amorphous InGaZnO4 (a-InGaZnO4), O atom (neighbours Zn at 1.96 Å (which has 4 O), Zn at 2.03 Å (4 O), In at 2.19 Å (6 O), In at 2.23 Å (6 O); 2.58 Å from the defect) at an O vacancy (charge +2; the missing O was bonded to 1 Ga and 2 Zn; nearest metals Zn at 2.2 Å, Ga at 2.5 Å, Zn at 2.8 Å, Ga at 3.1 Å and Ga at 3.5 Å) by r2SCAN with a full core hole (remark: such values missed their lab check; a learned potential made the glass) -> shift of the onset of the O K-edge absorption (relative to the same atom without the defect) 0.27 eV, shift of the centroid of the O K-edge absorption (relative to the same atom without the defect) -0.30 eV